Simulation summary

## iridium(III) selenide (space group #60), cobalt-for-iridium substitution, 12.5% Co
HSEsol results
calculated largest gap near E_F: 0.672 eV
calculated E_gap (HOMO-LUMO): 0.672 eV

## Sn2S3Te (space group #166), neutral tellurium-site vacancy, 24-atom cell
HSEsol results
calculated largest gap near E_F: 0.662 eV
calculated E_gap (HOMO-LUMO): 0.662 eV

## ilmenite-type magnesium metastannate (space group #148)
DFT-HSE06 results
calculated largest gap near E_F: 4.532 eV
calculated E_gap (HOMO-LUMO): 4.532 eV
experimental value: MgSnO3 (phase not stated): optical gap 3.38 eV (film, direct allowed, spray-deposited from 1:1 Mg:Sn solution, annealed at 500 C, Tauc plot)

## AlGaInP3 (space group #156)
DFT-PBE results
calculated largest gap near E_F: 0.985 eV
calculated E_gap (HOMO-LUMO): 0.985 eV

## SnAl6ZnN8 (space group #6), neutral nitrogen-site vacancy (site 4 of 6), 32-atom cell
TPSS results
calculated largest gap near E_F: 1.966 eV
calculated E_gap (HOMO-LUMO): 0.136 eV

## Zn2SeTe (space group #160), indium-for-zinc substitution (next to 1 Se and 3 Te), 1 in 14
RPBE+U results
calculated largest gap near E_F: 0.913 eV
calculated E_gap (HOMO-LUMO): 0.000 eV
experimental value: undoped ZnSe0.5Te0.5 (alloy, F-43m): band gap 2.3 eV

## pyrite-type RuS2 (space group Pa-3), Se substituting for S, 1 in 16
DFT-HSE06 results
calculated largest gap near E_F: 1.736 eV
calculated E_gap (HOMO-LUMO): 1.736 eV
experimental value: undoped RuS2 (laurite, Pa-3): band gap 1.4 eV (approximate value)

## chalcopyrite copper gallium sulfide (space group #122)
AM05 results
calculated largest gap near E_F: 0.789 eV
calculated E_gap (HOMO-LUMO): 0.789 eV
experimental value: band gap 2.38 eV (chalcopyrite, 298 K)

## TiSi3C4 (space group #115), hafnium-for-titanium substitution, 1 in 4
DFT-PBEsol results
calculated largest gap near E_F: 0.860 eV
calculated E_gap (HOMO-LUMO): 0.860 eV

## GeSi5N8 (space group R-3m), neutral N interstitial, 28-atom cell
PBE+D3 results
calculated largest gap near E_F: 0.450 eV
calculated E_gap (HOMO-LUMO): 0.450 eV

## Ga5AlN6 (space group P31m), neutral Ga vacancy (site 1 of 2), 36-atom cell
HSE06@PBE results
calculated largest gap near E_F: 1.702 eV
calculated E_gap (HOMO-LUMO): 0.526 eV
total spin moment m_s of the cell: 3 μ_B
maximum spin magnetic moment on a single atom: 0.240 μ_B

## Ga3InS4 (space group #156), zinc-for-indium substitution, 1 in 4
PBE+D3(BJ) results
calculated largest gap near E_F: 1.005 eV
calculated E_gap (HOMO-LUMO): 0.000 eV